Calculated properties

Calculations on an O atom (bonded to 3 In and 1 Zn; 3.16 Å from the defect) at an O vacancy holding two H (charge 0; as two H on metals; the missing O was bonded to 3 In and 1 Ga; nearest metals Ga at 1.9 Å, In at 2.3 Å, In at 2.4 Å, In at 2.8 Å and In at 3.6 Å) in amorphous InGaZnO4 of low density (5.53 g/cm³) with r²SCAN (remark: such values missed their lab check; a learned potential made the glass; includes a lasting rearrangement of the glass) yield a nuclear quadrupole coupling constant C_Q of ¹⁷O of -1.80 MHz and a η (EFG) of 0.09.